First-principles data

Calculations on Ba2CaRuSe6 in I4/m with MACE-MPA-0 (machine-learned potential) (remark: without LO-TO splitting) yield a highest optical phonon frequency at Γ of 203 cm^-1.
With HSE12, we obtain for Sn2Rh in Cmce (-1% equibiaxial strain in (010)) a density of states N(E) averaged over approximately EF ± 0.4 eV of 0.261 states/eV per atom, an elastic strain energy of 2.978 meV atom⁻¹ and a half-trace of the in-plane stress tensor (compression negative) of -2.291 GPa.